Calculated properties

the transition state of the gas-phase ligand exchange BBr3 + TiCl4 → BBr2Cl + TiBrCl3, singlet path, step 2 of 2 by ωB97X-D3(BJ) => magnitude of the imaginary frequency 115 cm-1, total Hirshfeld charge on the first reactant's atoms -0.06 e
the transition state of the gas-phase protolysis Rh(C2H4)2Cp + CH3C(O)OH → Rh(CH3C(O)O)(C2H4)2 + CpH, singlet path by ωB97X-D3(BJ) => magnitude of the imaginary frequency 1517 cm-1, total Hirshfeld charge on the first reactant's atoms 0.09 e
transition state for gas-phase ligand exchange between RuHF4 and AlH3 to give RuH2F3 and AlH2F, S = 3/2 by ωB97X-V => magnitude of the imaginary frequency 174 cm-1, Ru-Al distance (additional bond between the two reactants) 3.06 Å, Ru-Al Mayer bond order (additional bond between the two reactants) 0.16, total Hirshfeld charge on the first reactant's atoms -0.06 e, net spin population on the first reactant's atoms 2.80
transition state for gas-phase ligand exchange between MoO2(CH3)Br and Al(CH3)3 to give MoO2(CH3)2 and Al(CH3)2Br, on the singlet surface by ωB97X-D3(BJ) => magnitude of the imaginary frequency 88 cm-1, O-Al distance (additional bond between the two reactants) 1.82 Å, O-Al Mayer bond order (additional bond between the two reactants) 0.76, total Hirshfeld charge on the first reactant's atoms -0.12 e
the transition state of the gas-phase ligand exchange RuHCl3 + SiH4 → RuH2Cl2 + SiH3Cl, singlet path by ωB97X-D3(BJ) (remark: spin-contaminated) => magnitude of the imaginary frequency 164 cm-1, Ru-Si distance (additional bond between the two reactants) 2.52 Å, Ru-Si Mayer bond order (additional bond between the two reactants) 0.58, H-Si distance (additional bond between the two reactants) 2.12 Å, H-Si Mayer bond order (additional bond between the two reactants) 0.12, total Hirshfeld charge on the first reactant's atoms -0.01 e
transition state of the gas-phase abstraction Ir(EtCp)(CO)2 + Cl → Ir(cyclo[C(CH2CH2)CHCHCHCH])(CO)2 + HCl, doublet PES by ωB97X-D3(BJ) => magnitude of the imaginary frequency 890 cm-1, total Hirshfeld charge on the first reactant's atoms 0.19 e, net spin population on the first reactant's atoms 0.66
TS of the protolysis YCl3(g) + HCOOH(g) → Y(HCOO)Cl2(g) + HCl(g), on the singlet surface by ωB97X-D3(BJ) => magnitude of the imaginary frequency 249 cm-1, total Hirshfeld charge on the first reactant's atoms 0.06 e
transition state for gas-phase ligand exchange between SiHCl3 and In(CH3)3 to give SiCl3CH3 and InH(CH3)2, on the singlet surface by ωB97X-D3(BJ) => magnitude of the imaginary frequency 189 cm-1, Si-In distance (additional bond between the two reactants) 2.86 Å, Si-In Mayer bond order (additional bond between the two reactants) 0.21, total Hirshfeld charge on the first reactant's atoms -0.16 e
the transition state of the gas-phase protolysis MoI4 + CH3OH → Mo(CH3O)I3 + HI, triplet path by ωB97X-D3(BJ) => magnitude of the imaginary frequency 780 cm-1, total Hirshfeld charge on the first reactant's atoms -0.02 e, net spin population on the first reactant's atoms 1.95
third transition state of H2F3⁻ attack on the silicon nitride model cluster Si(NH2)3-NH2 in aqueous solution (Si–N cleavage pathway), 3 further explicit waters, etchant at 1 mol/L, associative path; at this point: Si-N breaks by B3LYP-D4/C-PCM => magnitude of the imaginary frequency 82 cm-1
transition state of the gas-phase silylation Sc(acac)3 + SiH4 → Sc(SiH3)(acac)2 + Hacac, singlet path; Hacac: acetylacetone (enol), acac: acetylacetonate by ωB97X-D3(BJ) => magnitude of the imaginary frequency 98 cm-1, total Hirshfeld charge on the first reactant's atoms 0.21 e
third transition state in the aqueous cleavage of the Hf-O bond of Hf(OH)3-OTi(OH)3 (a cluster model of doped or mixed HfO2) by H3PO4, 3 further explicit waters, etchant at 1 mol/L, a path on which the metal first binds the new group; at this point: Hf-O breaks by B3LYP-D4/C-PCM => magnitude of the imaginary frequency 109 cm-1